{"formula": "amorphous Ga-Zn oxide (Ga:Zn = 1:5)", "case": "O atom (bonded to 1 Ga and 3 Zn; 2.83 Å from the defect) at an O vacancy holding two H (charge 0; as two H on metals; the missing O was bonded to 2 Ga and 1 Zn; nearest metals Ga at 1.8 Å, Zn at 2.0 Å, Ga at 2.8 Å, Zn at 3.2 Å and Zn at 3.3 Å)", "xc": "DFT (r2SCAN)", "remark": "not checked against measurements; a learned potential made the glass; includes a lasting rearrangement of the glass; with the core hole its sign may differ", "initial-state O 1s binding-energy shift (relative to its element's mean in the defect-free film) [eV]": 0.66, "initial-state O 1s binding-energy shift (relative to the same atom without the defect) [eV]": 0.06}
{"formula": "In-Ga-Zn oxide (amorphous, 2:3:1 metal atomic ratio)", "case": "O atom (bonded to 1 In, 1 Ga and 1 Zn; 4.00 Å from the defect) at interstitial H (charge +1; as a hydroxyl; nearest metals Ga at 2.4 Å, Ga at 2.6 Å, In at 2.7 Å, Ga at 2.8 Å and Ga at 3.0 Å)", "xc": "DFT (r2SCAN)", "remark": "not checked against measurements; a learned potential made the glass; without the cell's charged background, about 0.2 eV higher per unit of positive charge; with the core hole its sign may differ", "initial-state O 1s binding-energy shift (relative to its element's mean in the defect-free film) [eV]": 0.18, "initial-state O 1s binding-energy shift (relative to the same atom without the defect) [eV]": -0.04}
{"formula": "In-Ga-Zn oxide (amorphous, 1:4:1 metal atomic ratio)", "case": "O atom (bonded to 3 Ga; 3.58 Å from the defect) at interstitial H (charge -1; as a hydroxyl; nearest metals Ga at 2.5 Å, Zn at 2.7 Å, In at 2.7 Å, Ga at 3.0 Å and In at 3.0 Å)", "xc": "DFT (r2SCAN)", "remark": "not checked against measurements; a learned potential made the glass; it may ionize in a larger cell; metals trap two of the electrons, and in HSE06 such forms are almost never as stable as charge +1; includes a lasting rearrangement of the glass; without the cell's charged background, about 0.2 eV higher per unit of positive charge; with the core hole its sign may differ", "initial-state O 1s binding-energy shift (relative to its element's mean in the defect-free film) [eV]": 0.69, "initial-state O 1s binding-energy shift (relative to the same atom without the defect) [eV]": 0.11}
{"formula": "a-Ga-Zn-O (cation ratio Ga:Zn = 1:2)", "case": "O atom (neighbours Zn at 1.91 Å (which has 4 O), Zn at 1.94 Å (4 O), Zn at 1.96 Å (4 O), Ga at 2.05 Å (4 O)), defect-free, melt-quenched sample 7", "xc": "DFT (r2SCAN)", "remark": "not checked against measurements; a learned potential made the glass", "initial-state O 1s binding-energy shift (relative to its element's mean in the defect-free film) [eV]": 0.30}